Q: What does r2SCAN+rVV10 give for pseudomorphic Cu on Rh(110) (1 monolayer) (remark: the slab's magnetism may be an artefact)?
A: The work function (WF) is 4.73 eV, the d_min between first-ML atoms and substrate Rh is 2.53 Å, the atoms-in-molecules (AIM) charge per atom of the first layer is 0.14 e, the top-layer spin magnetic moment per atom (Hirshfeld, absolute value) is 0.01 μ_B and the Ed − EF of the surface layer is -2.11 eV.

Task: estimate the PW6B95-D3(BJ)//ωB97X-D3(BJ) result for the gas-phase oxidative addition Ir(Me-amd)(CO)2 + HCl → IrH(Me-amd)Cl(CO)2 (Me-amd: N,N'-dimethylacetamidinate) (remark: the same calculation in ωB97M-V missed its lab check on transition metals' reaction enthalpies; the path may end in a higher isomer of the product).
Answer: H(products) − H(reactants) at 298 K -64.5 kJ/mol